Calculated properties

| formula | space group | system | theory | remark | result |
|---|---|---|---|---|---|
| NbW2Ge2Si4 | Fmm2 | - | r2SCAN | - | near-Fermi-level density of states (DOS, window half-width ≈ 0.2 eV) 0.270 states/eV per atom; shear modulus (VRH average) 164.0 GPa; Hill-averaged Young's modulus 386.6 GPa; ν (Hill average) 0.179; longitudinal sound velocity vl (polycrystalline) 6.735 km s⁻¹; transverse sound velocity vt of the polycrystalline aggregate 4.212 km s⁻¹ |
| LuScMn₄C₄ | F222, no. 22 | +1.2% biaxial strain in the (001) plane | r2SCAN | - | near-Fermi-level density of states (DOS, window half-width ≈ 0.2 eV) 0.715 states/eV per atom; strain energy Es 3.850 meV/atom; average in-plane stress (tensile positive) 4.664 GPa |
| CaCu₂In₂S₅ | P1, no. 1 | - | PET-OMAD-S (machine-learned potential) | - | volume 22.3 Å3/atom |
| NbPt₄S₆Se₄ | P3m1, no. 156 | +0.8% uniaxial strain along [11-20] | r2SCAN+rVV10 | - | near-Fermi-level density of states (DOS, window half-width ≈ 0.4 eV) 0.204 states/eV per atom; strain energy Es 0.554 meV/atom; longitudinal stress in uniaxial tension (+) or compression (−) 1.101 GPa |
| SnC₂O₄ | C2/c, no. 15 | -1% biaxial strain in the (001) plane | vdW-DF-cx | doubtful | effective mass of electrons 4.06 m_0 |
| Bi₂AsSeCl | I-4m2, no. 119 | - | PET-OMat-S (machine-learned potential) | - | heat of formation -0.01 eV atom⁻¹ |
| SrPdNi₄ | P-6m2, no. 187 | - | PBEsol | - | heat of formation -0.05 eV atom⁻¹ |
| C14H10Br2 | P21/c | at 1.5 GPa | HSE06+D3 | doubtful: the result may have an error that comes from the set-up or the analysis | effective mass of electrons 2.25 m_0 |
| 3R-NbS₂ | - | +3% uniaxial strain along [11-20], other dimensions held | r2SCAN+D3(BJ) | doubtful: the average over energy may be far from the value at the Fermi level itself, and can even change the other way | near-Fermi-level density of states (DOS, window half-width ≈ 0.2 eV) 0.958 states/eV per atom |
| TaNb6Co6 | R-3m | -1.5% biaxial strain in the (10-10) plane | PBEsol | - | near-Fermi-level density of states (DOS, window half-width ≈ 0.4 eV) 1.020 states/eV per atom; strain energy Es 9.394 meV/atom; average in-plane stress (tensile positive) -7.126 GPa |
| BaPb2Te3 | P-3m1 | - | HSE06 | - | D_calc 6.899 g cm⁻³; mean nearest-neighbor separation 3.320 angstrom; unit-cell parameter a 4.732 angstrom; c-axis length 11.60 angstrom; mean bond length between the Ba site and its 6 nearest neighbours 3.463 angstrom |
| CdAs₂ | I4₁22, no. 98 | +2% biaxial strain in the (110) plane | PBEsol | - | 50th-percentile optical transition energy 2.694 eV; strain energy Es 5.649 meV/atom; average in-plane stress (tensile positive) 1.896 GPa |
| Nb₄MnCrB₄ | P4/m, no. 83 | - | MACE-MPA-0 (machine-learned potential) | - | elastic stiffness coefficient c44 210.5 GPa; ν (Hill average) 0.257; longitudinal sound velocity vl (polycrystalline) 8.292 km s⁻¹; transverse sound velocity vt of the polycrystalline aggregate 4.744 km s⁻¹; elastic-constant Debye temperature TD 695.9 K |
| Mg3Pd4Al | I4/mmm | - | PBEsol | - | heat of formation -0.77 eV atom⁻¹ |
| TiNb5C3 | R3 | - | vdW-DF2 | doubtful: it includes the strain energy of another functional's geometry | heat of formation -0.49 eV atom⁻¹ |
| In₆N₄PAs | P3m1, no. 156 | - | HSE06 | - | heat of formation 0.10 eV atom⁻¹ |